Calculated properties

According to r2SCAN+rVV10, Sr₂GeSe₄(010) with a NiSi₂(110) overlayer, lattice match 2 (remark: this method failed a lab check: work of separation) has a work of separation of 0.616 J/m².

According to r2SCAN+rVV10, SnTe(100) with a PbSe(100) overlayer has a work of separation of 0.649 J/m², a shortest distance across of 3.03 Å and an interface dipole of -0.211 eV.

According to r2SCAN+rVV10, K₂HgO₂(110) with a Ni₂Si(001) overlayer (remark: this method failed a lab check: work of separation) has a work of separation of 2.05 J/m².

At the r2SCAN+rVV10 level, CaAg(010) with a Na(110) overlayer, lattice match 2 shows a work of separation of 0.613 J/m², a shortest distance across of 3.22 Å and a contact potential of 0.132 eV.

At the r2SCAN+rVV10 level, CdO(100) with a TlI(111) overlayer shows a work of separation of 0.517 J/m², a shortest distance across of 2.67 Å and an interface dipole of 0.519 eV.

According to r2SCAN+rVV10, SrCN₂(01-12) with a CuGaSe₂(101) overlayer, lattice match 3 has a work of separation of 0.578 J/m², a shortest distance across of 1.99 Å and an interface dipole of 1.05 eV.

At the r2SCAN+rVV10 level, P4/mmm TiAlN2(001) [rock salt (100)] on Cmcm VB(010) shows a work of separation of 6.88 J/m², a shortest distance across of 2.04 Å and a contact potential of -2.23 eV.

At the r2SCAN+rVV10 level, NdS(100) with a Pb(100) overlayer shows a work of separation of 0.844 J/m², a shortest distance across of 3.33 Å and a contact potential of 1.40 eV.

At the r2SCAN+rVV10 level, tetragonal BaTiO₃(100) with a CdZnTe₂(001) [zincblende (100)] overlayer shows a work of separation of 0.651 J/m², a shortest distance across of 2.05 Å and an interface dipole of 0.794 eV.

At the r2SCAN+rVV10 level, Co₂B(211) with a CrB₄(001) overlayer shows a work of separation of 4.57 J/m², a shortest distance across of 1.76 Å and a contact potential of -0.306 eV.

At the r2SCAN+rVV10 level, LiTa₃O₈(110) with a TbHg(110) overlayer (remark: this method failed a lab check: work of separation) shows a work of separation of 1.65 J/m².

According to r2SCAN+rVV10, Mg(0001) with a bcc W(110) overlayer has a work of separation of 2.72 J/m², a shortest distance across of 2.73 Å and a contact potential of 1.10 eV.

According to r2SCAN+rVV10, rhombohedral InSe(0001) with a Tm₂O₃(110) overlayer has a work of separation of 0.401 J/m², a shortest distance across of 2.87 Å and an interface dipole of -0.228 eV.

At the r2SCAN+rVV10 level, Nb₃Si₂(100) with a Sn(101) overlayer, lattice match 2 shows a work of separation of 2.69 J/m², a shortest distance across of 2.72 Å and a contact potential of 0.678 eV.

At the r2SCAN+rVV10 level, 2L-ZnAs₂O₄ shows a work of separation of 0.356 J/m², a shear stiffness of 24.1 GPa/nm and a gap between the layers' outermost nuclei of 2.93 Å.

At the r2SCAN+rVV10 level, MgF₂(110) with a K₂PdCl₆(111) overlayer shows a work of separation of 0.305 J/m², a shortest distance across of 2.74 Å and an interface dipole of -0.522 eV.

According to r2SCAN+rVV10, GaAs(110) with a NdRhO₃(001) overlayer has a work of separation of 1.86 J/m², a shortest distance across of 1.89 Å and an interface dipole of -0.455 eV.

According to r2SCAN+rVV10, Fm-3m Pt(111) on P42/mnm TiO2(100) (remark: this method failed a lab check: work of separation) has a work of separation of 0.762 J/m².

At the r2SCAN+rVV10 level, TiSi₂(001) [Fddd] with a Dy(0001) overlayer shows a work of separation of 3.06 J/m², a shortest distance across of 2.70 Å and a contact potential of -0.257 eV.

According to r2SCAN+rVV10, C2/m TiO(20-1) on Fm-3m TiC(100) has a work of separation of 4.30 J/m², a shortest distance across of 2.04 Å and a contact potential of -1.93 eV.

At the r2SCAN+rVV10 level, MgMoN₂(10-12) with a RuAl(100) overlayer (remark: this method failed a lab check: work of separation) shows a work of separation of 4.78 J/m².

According to r2SCAN+rVV10, Pm-3m Ca3SnO(110) on F-43m BAs(110) has a work of separation of 0.914 J/m², a shortest distance across of 2.82 Å and an interface dipole of -2.49 eV.

According to r2SCAN+rVV10, Imm2 Cu2GeTe3(010) on Im-3m W(110), fit 4 has a work of separation of 2.32 J/m², a shortest distance across of 2.57 Å and a contact potential of -0.442 eV.

According to r2SCAN+rVV10, P21/m HfS3(001) on F-43m InP(110) has a work of separation of 0.237 J/m², a shortest distance across of 3.27 Å and an interface dipole of -0.185 eV.

At the r2SCAN+rVV10 level, SrGd₂O₄(001) with a GaGeTe(0001) overlayer shows a work of separation of 0.388 J/m², a shortest distance across of 3.07 Å and an interface dipole of -0.0185 eV.

According to r2SCAN+rVV10, P63/mmc Zr(10-11) on P63/mmc Hf2S(10-10) has a work of separation of 3.06 J/m², a shortest distance across of 2.61 Å and a contact potential of -0.543 eV.

At the r2SCAN+rVV10 level, Ag(111) on HfO2(110) (polar orthorhombic hafnia structure) (remark: this method failed a lab check: a work of adhesion's change between two substrates) shows a work of separation of 1.04 J/m², a work of adhesion (at most twice the metal's surface energy) of 1.04 J/m² and a contact angle of 99.2 degrees.

At the r2SCAN+rVV10 level, Pnma LaLuO3(111) on P63mc AlN(10-10) shows a work of separation of 2.28 J/m², a shortest distance across of 1.75 Å and an interface dipole of -1.74 eV.

According to r2SCAN+rVV10, c-BN(110) with a Ca₂Si(011) overlayer has a work of separation of 0.852 J/m², a shortest distance across of 2.31 Å and an interface dipole of -1.89 eV.

According to r2SCAN+rVV10, MgSc₂S₄(110) with a GaSb(110) overlayer has a work of separation of 0.627 J/m², a shortest distance across of 2.33 Å and an interface dipole of 0.00709 eV.

At the r2SCAN+rVV10 level, Fe₂B(001) with a Mo₃Al₂C(100) overlayer shows a work of separation of 4.43 J/m², a shortest distance across of 1.57 Å and a contact potential of -1.13 eV.

According to r2SCAN+rVV10, Cu(111) with a CoAl(110) overlayer, lattice match 4 has a work of separation of 3.49 J/m², a shortest distance across of 2.33 Å and a contact potential of -0.0534 eV.